1. BaGa3Ir (No. 74): r2SCAN interband ε2 (3 eV) 14, interband ε2 (5 eV) 6.9
2. Ga6Ir7Sc4 (No. 229): r2SCAN interband ε2 (3 eV) 18, interband ε2 (5 eV) 7.7
3. Mg4Pd2Zn (No. 123): r2SCAN interband ε2 (0.5 eV) 57, interband ε2 (0.75 eV) 48, interband ε2 (1 eV) 38, interband ε2 (1.25 eV) 24, interband ε2 (1.5 eV) 15, interband ε2 (2 eV) 9.1
4. La2CoAu (R-3m): r2SCAN interband ε2 (3 eV) 8.7, interband ε2 (5 eV) 5.1
5. AlGe2MgMn2 (No. 99): r2SCAN interband ε2 (0.5 eV) 26, interband ε2 (0.75 eV) 19, interband ε2 (1 eV) 19, interband ε2 (1.25 eV) 14, interband ε2 (1.5 eV) 16, interband ε2 (2 eV) 23
6. Bi2LaPt (No. 129): r2SCAN+rVV10 interband ε2 (0.5 eV) 101, interband ε2 (0.75 eV) 53, interband ε2 (1 eV) 24, interband ε2 (1.25 eV) 19, interband ε2 (1.5 eV) 16, interband ε2 (2 eV) 12
7. Cs3Ag2PdBr9 (P-3m1): r2SCAN+rVV10 interband ε2 (0.5 eV) 22, interband ε2 (0.75 eV) 22, interband ε2 (1 eV) 13, interband ε2 (1.25 eV) 8.1, interband ε2 (1.5 eV) 5.6, interband ε2 (2 eV) 2.7
8. CoNi9Ga2 (P4/mmm): r2SCAN interband ε2 (0.5 eV) 54, interband ε2 (0.75 eV) 90, interband ε2 (1 eV) 76, interband ε2 (1.25 eV) 51, interband ε2 (1.5 eV) 38, interband ε2 (2 eV) 23
9. Al2CrS4 (No. 227): r2SCAN interband ε2 (0.5 eV) 14, interband ε2 (0.75 eV) 3.6, interband ε2 (1 eV) 1.9, interband ε2 (1.25 eV) 1.3, interband ε2 (1.5 eV) 1.0, interband ε2 (2 eV) 0.02
10. Al8Hf2Ni (No. 123): r2SCAN interband ε2 (3 eV) 17, interband ε2 (5 eV) 12
11. AlNbNi (No. 107): r2SCAN interband ε2 (3 eV) 20, interband ε2 (5 eV) 12
12. YSc2Ga4 (I4/mmm): r2SCAN interband ε2 (0.5 eV) 43, interband ε2 (0.75 eV) 18, interband ε2 (1 eV) 16, interband ε2 (1.25 eV) 22, interband ε2 (1.5 eV) 27, interband ε2 (2 eV) 13
13. La6Ru2Zn (C2/m): r2SCAN interband ε2 (3 eV) 14, interband ε2 (5 eV) 6.0
14. D03 CoFe3: r2SCAN interband ε2 (0.5 eV) 27, interband ε2 (0.75 eV) 23, interband ε2 (1 eV) 22, interband ε2 (1.25 eV) 23, interband ε2 (1.5 eV) 24, interband ε2 (2 eV) 21
15. AlB8Nb3 (No. 191): r2SCAN interband ε2 (0.5 eV) 72, interband ε2 (0.75 eV) 53, interband ε2 (1 eV) 32, interband ε2 (1.25 eV) 30, interband ε2 (1.5 eV) 26, interband ε2 (2 eV) 20
16. BNbRu (No. 51): r2SCAN interband ε2 (3 eV) 26, interband ε2 (5 eV) 13
17. Pd5Y2Zn5 (No. 47): r2SCAN interband ε2 (0.5 eV) 72, interband ε2 (0.75 eV) 40, interband ε2 (1 eV) 33, interband ε2 (1.25 eV) 20, interband ε2 (1.5 eV) 14, interband ε2 (2 eV) 9.7
18. Ba3YTe4 (Cmmm): r2SCAN+rVV10 interband ε2 (0.5 eV) 0.56, interband ε2 (0.75 eV) 1.5, interband ε2 (1 eV) 0.69, interband ε2 (1.25 eV) 0.50, interband ε2 (1.5 eV) 0.57, interband ε2 (2 eV) 0.27
19. EuPb3 (No. 221): r2SCAN interband ε2 (3 eV) 6.4, interband ε2 (5 eV) 5.3
20. VFeRh2 (I4/mmm): r2SCAN interband ε2 (0.5 eV) 47, interband ε2 (0.75 eV) 50, interband ε2 (1 eV) 39, interband ε2 (1.25 eV) 50, interband ε2 (1.5 eV) 51, interband ε2 (2 eV) 39
21. Pd9Sb2Sr (No. 141): r2SCAN interband ε2 (3 eV) 10, interband ε2 (5 eV) 3.8
22. Ba2In2Sn7 (No. 12): r2SCAN interband ε2 (3 eV) 15, interband ε2 (5 eV) 4.9
23. V2MoRh9 (R3m): r2SCAN interband ε2 (3 eV) 27, interband ε2 (5 eV) 6.9
24. ErTiGe (P4/nmm): r2SCAN interband ε2 (3 eV) 12, interband ε2 (5 eV) 7.9